- C5H5NICl (P-1, triclinic): r²SCAN+rVV10 H–N nearest-neighbor distance 1.04 Å, C–H nearest-neighbor distance 1.08 Å, nearest-neighbour spacing d(C–C) 1.38 Å, C–Cl nearest-neighbor distance 1.72 Å, H–I nearest-neighbor distance 2.46 Å
- Mg2NbCo5B2 (P4/mbm, tetragonal): r²SCAN Co–B nearest-neighbor distance 2.05 Å, Nb–Co nearest-neighbor distance 2.52 Å, Mg–B nearest-neighbor distance 2.55 Å